Simulation summary

With PBEsol, we obtain for Zr₂HfN₃ [C2/m, monoclinic] ([100], [010] shear strain component = +2.25%) a mean density of states in a window of roughly ±0.4 eV centred on EF of 0.314 states/eV per atom, a strain-induced change in total energy of 3.150 meV/atom and a shearing stress of 3.747 GPa.
Calculations on Ni₅PtCoMn [Immm, orthorhombic] with AM05 yield a mean density of states in a window of roughly ±0.4 eV centred on EF of 1.278 states/eV per atom, a spin polarization near the Fermi level of -39.76 % and a maximum site-projected spin moment of 3.120 μ_B.
Calculations on ReMo₃S₈ [P6̄m2, hexagonal] (biaxial ε∥ = +2.4%, (0001) plane) with PBEsol (remark: doubtful) yield a mean density of states in a window of roughly ±0.4 eV centred on EF of 0.273 states/eV per atom.
Calculations on Ga₃B₃N₄P₂ [P3m1, trigonal] (at 3 GPa) with rev-vdW-DF2 yield a mean density of states in a window of roughly ±0.4 eV centred on EF of 0.258 states/eV per atom.